DFT results

rock-salt CsCl (space group Fm-3m); r2SCAN meta-GGA; D_calc 3.248 g/cm3; average distance from each atom to its closest neighbor 3.504 Å; lattice parameter along the a axis 7.009 Å; ⟨dNN⟩ (Cs site, 6-fold coordination) 3.504 Å; vs measured: density 3.23 g/cm³ (halite type, high-temperature phase), a = 6.94 Å (β, NaCl type)
CuYF2Cl2 (space group P4mm); PBE+D3(BJ); D_calc 4.088 g/cm3; average distance from each atom to its closest neighbor 2.303 Å; lattice parameter along the a axis 3.735 Å; length of lattice vector c 7.610 Å; ⟨dNN⟩ (Y site, 4-fold coordination) 2.126 Å
Mg4TeO7 (space group F-43m); DFT (PBEsol); D_calc 3.518 g/cm3; average distance from each atom to its closest neighbor 1.915 Å; lattice parameter along the a axis 8.600 Å; ⟨dNN⟩ (Mg site, 4-fold coordination) 1.942 Å
rock-salt AgCl (space group Fm-3m), started as P21/m; DFT (PBE); D_calc 5.405 g/cm3; average distance from each atom to its closest neighbor 2.803 Å; lattice parameter along the a axis 5.606 Å; shortest interatomic distance involving Ag 2.803 Å; vs measured: density 5.56 g/cm³ (face centered cubic), a = 5.549 Å (chlorargyrite, rock salt, 299 K, X-ray diffraction)
Zn2Ga2Se5 (space group P-3m1); PBE+D3(BJ); D_calc 6.118 g/cm3; average distance from each atom to its closest neighbor 2.573 Å; lattice parameter along the a axis 3.730 Å; length of lattice vector c 14.98 Å; Se-site bond distance averaged over the first neighbor shell 2.641 Å
In2BN3 (space group P3m1); r2SCAN meta-GGA; D_calc 6.288 g/cm3; average distance from each atom to its closest neighbor 1.858 Å; lattice parameter along the a axis 3.266 Å; length of lattice vector c 16.15 Å; ⟨dNN⟩ (In site, 4-fold coordination) 2.105 Å
InBSb2 (space group R3m); DFT (PBE); D_calc 5.728 g/cm3; average distance from each atom to its closest neighbor 2.452 Å; lattice parameter along the a axis 4.150 Å; length of lattice vector c 21.52 Å; ⟨dNN⟩ (B site, 4-fold coordination) 2.438 Å
In2AlGaSb2As2 (space group Fmm2); DFT (PBEsol); D_calc 5.261 g/cm3; average distance from each atom to its closest neighbor 2.578 Å; lattice parameter along the a axis 8.575 Å; b lattice parameter 8.654 Å; length of lattice vector c 12.24 Å; ⟨dNN⟩ (Sb site, 4-fold coordination) 2.708 Å
MgAl2 (space group Cmcm); r2SCAN meta-GGA; D_calc 2.433 g/cm3; average distance from each atom to its closest neighbor 2.891 Å; lattice parameter along the a axis 4.151 Å; b lattice parameter 12.47 Å; length of lattice vector c 4.127 Å; ⟨dNN⟩ (Mg site, 12-fold coordination) 2.942 Å
ReZrS2Te2 (space group P-6m2); rev-vdW-DF2; D_calc 7.289 g/cm3; average distance from each atom to its closest neighbor 2.682 Å; lattice parameter along the a axis 3.393 Å; length of lattice vector c 13.64 Å; ⟨dNN⟩ (Zr site, 6-fold coordination) 2.941 Å
ordered Mg0.375Cd0.625Te (space group Amm2), 38% unlike-species pairs, Amm2 ordering; DFT (PBE); D_calc 4.832 g/cm3; average distance from each atom to its closest neighbor 2.838 Å; lattice parameter along the a axis 4.657 Å; b lattice parameter 9.311 Å; length of lattice vector c 26.24 Å
K2NiF4-type HfSr2O4; DFT (PBEsol); D_calc 6.646 g/cm3; average distance from each atom to its closest neighbor 2.144 Å; lattice parameter along the a axis 4.065 Å; length of lattice vector c 12.63 Å; ⟨dNN⟩ (Hf site, 6-fold coordination) 2.049 Å
BaMg4 (space group I4/mmm); DFT (PBEsol); D_calc 2.515 g/cm3; average distance from each atom to its closest neighbor 3.165 Å; lattice parameter along the a axis 4.767 Å; length of lattice vector c 13.63 Å; Mg-site bond distance averaged over the first neighbor shell 3.044 Å
CdGeTe2 (space group I4/mcm); rev-vdW-DF2; D_calc 6.523 g/cm3; average distance from each atom to its closest neighbor 2.916 Å; lattice parameter along the a axis 8.022 Å; length of lattice vector c 6.966 Å; ⟨dNN⟩ (Te site, 2-fold coordination) 2.754 Å
rock-salt TiC (space group Fm-3m); DFT (PBEsol); D_calc 5.021 g/cm3; average distance from each atom to its closest neighbor 2.147 Å; lattice parameter along the a axis 4.295 Å; ⟨dNN⟩ (Ti site, 6-fold coordination) 2.147 Å; vs measured: density 4.94 g/cm³ (cubic, single crystal, 298 K), a = 4.319 Å (NaCl type)
AlMn6Ge (space group P4/mmm); DFT (PBE) (remark: not the ground state); D_calc 7.347 g/cm3; average distance from each atom to its closest neighbor 2.529 Å; lattice parameter along the a axis 5.386 Å; length of lattice vector c 3.345 Å; ⟨dNN⟩ (Al site, 12-fold coordination) 2.594 Å